[rev-vdW-DF2] dissociation of adsorbed Al(C2H5)3 into adsorbed Al(C2H5)2 and C2H5 on Al-terminated θ-CuAl2(001) with 4.1 preadsorbed C2H5 per nm², slab cell with a surface area of 1.46 nm² (remark: this method missed its lab check on clean surfaces' barriers; the layer rearranges into a higher form than its reference, and a lower one may exist; getting through the layer probably has a higher barrier; it binds differently on the clean surface): TS energy shift, covered minus clean surface, gas-referenced = 0.64 eV
[r2SCAN] wurtzite zinc oxide (P63mc, No. 186), Li_Zn-H_i complex, charge 0, atom: O with 1 H at 0.97 Å and 3 Zn at 2.04 Å, 1.0 Å from the defect: ground-state Bader charge of O = -1.29 e, Bader charge difference Δq of O (defective minus pristine crystal) = -0.02 e
[r2SCAN] 2D In2S3 monolayer of the α-In2Se3 structure type, -4% equibiaxial strain, relaxation seeded with a polar structure, top/bottom metal coordination 6/4 (remark: not checked against measurements; another form is lower than the polar one): VBM relative to the vacuum level above = -7.153 eV, E_CBM − E_vac (top side) = -5.508 eV
[rev-vdW-DF2] TiCl4 adsorption on the pristine TiN(111) slab with Ti termination, 1.08 intact molecules per nm² (remark: the same calculation in r2SCAN+rVV10 missed its lab check; partly dissociated, with a bond stretched by over 18%; may include a change of the slab's magnetic state; at best metastable, as a reacted form is lower in r2SCAN+rVV10): adsorption energy E_ads (negative = exothermic) = -5.69 eV
[scalar-relativistic MP2] isolated Cr⁰–Mn⁰ atom pair, lowest-lying state found, measured from the free-atom dissociation limit (remark: not checked against measurements): V(r = 0.25 Å) = 6758.7 eV, V(r = 0.3 Å) = 4320.5 eV, V(r = 0.35 Å) = 2905.2 eV, V(r = 0.4 Å) = 2049.2 eV, V(r = 0.45 Å) = 1494.0 eV, V(r = 0.5 Å) = 1062.0 eV
[r²SCAN-D4//PBE0-D3(BJ)] gas-phase reaction TeMe(OMe) → TeMe + OMe (remark: not checked against measurements; spin-orbit coupling is treated only roughly): bond dissociation enthalpy at 298 K = 189.8 kJ mol⁻¹
[r²SCAN ΔSCF on r²SCAN+rVV10 geometries] non-crystalline HfO2 carrying 6.7 OH per nm² of surface, C atom (bonded to 2 H, C and S) of intact adsorbed BuSH, coverage 0.84 × 10¹⁴ cm⁻² (remark: not checked against measurements; one small patch, and a learned potential made the glass): core-level C 1s binding-energy shift (relative to C bonded to 2 H, C and S in gaseous BuSH) = -1.07 eV, initial-state part of the C 1s shift (relative to C bonded to 2 H, C and S in gaseous BuSH) = 0.30 eV, final-state (screening) part of the C 1s shift (relative to C bonded to 2 H, C and S in gaseous BuSH) = -1.37 eV
[ωB97M-V//ωB97X-D3(BJ)] reaction FeCl2(CO)2⁺(g) → FeCl2(CO)(g) + CO⁺(g) (remark: not checked against measurements; a ground state's spin is unsure): dissociation energy D_0 = 5.55 eV
[G0W0@r²SCAN + r²SCAN+rVV10 relaxation energies] 2H-tungsten disulfide, Si_S (remark: not converged with the cell's size; not checked against measurements): E(-/2-) - E_VBM = 1.32 eV
[scalar-relativistic CCSD(T)] an isolated pair of neutral Co and Kr atoms, lowest electronic state found, head-on collision, by centre-of-mass energy (remark: not checked against measurements): r_min(E = 30 eV) = 1.292 Å, r_min(E = 100 eV) = 1.018 Å, r_min(E = 300 eV) = 0.800 Å, r_min(E = 1000 eV) = 0.577 Å, r_min(E = 3000 eV) = 0.4001 Å
[PBEsol] substitutional Cu on W sites at the WSi2(110)/TiN(111) interface (tetragonal WSi2, Ti-terminated TiN), A = 0.71 nm² per solute, coincidence lattice of 4:9 surface meshes, azimuthal rotation 0.2°, TiN strained by 1.2% and 0.4% (remark: the same calculation in r2SCAN missed its lab check; an idealized interface, with no sites tried inside the TiN; the conductor would break within itself first): Rice-Wang strengthening energy per solute atom (positive = strengthening, negative = embrittling), solute remaining on the WSi2 surface = -0.80 eV
[transition-state theory on rev-vdW-DF2//r²SCAN+rVV10] NH2/NH-terminated amorphous Si3N4 (4.3 NH2/nm², 4.3 NH/nm²), reaction NH2* + butanal → N=C4H8* + H2O, 1.16 nm² supercell, gas pressure 10 Pa (remark: this method missed its lab check on sticking probabilities; its edge-sharing tetrahedra may be unusually reactive; one patch of a glass that a learned potential made; the slab has a lower form; with estimated vibrations): log10 of the surface reaction rate constant relative to the adsorbed state, k in s⁻¹, T = 250 °C = -2.0
[r²SCAN+rVV10] polar orthorhombic (Pca21) ZrO2 with Gd on 6.25% of the cation sites and F on 3.12% of the anion sites, stress-free, one quasi-random Zr30Gd2O62F2 cell: ε_r^S (static, mean) = 24.7, clamped static relative permittivity along a (long axis) = 20.8, static relative permittivity ε_r along the b axis at constant strain = 26.3, static k value along the polar c axis at fixed strain = 27.0
[ωB97M-V//ωB97X-D3(BJ)] Cl⁻ formation from gas-phase WO2Cl2⁻ by neutral loss of WO2Cl (remark: not checked against measurements): dissociation energy D_0 = 3.27 eV
[PBE0-D3(BJ)//ωB97X-D3(BJ)] gas-phase reaction HfI4 + Si(OCH3)(OSiH3)3 → Hf(OSi(OSiH3)3)I3 + CH3I, second reactant: a molecular model of a methoxy group; surface modeled: silica (remark: not checked against measurements): enthalpy change of the reaction at 298 K = -72.0 kJ mol⁻¹
[HSE06 on r²SCAN geometries] aluminum phosphide (F-43m, No. 216), extrinsic Frank partial, partial with b = 1/3⟨111⟩ bounding a (111) stacking fault, ξ ∥ ⟨110⟩, lowest-energy core of those found, dipole supercell with cores 19 Å apart (remark: not checked against measurements): total energy per unit length of dislocation line, E_core + E_el + E_SF, Al/P core average = 1.188 eV/Å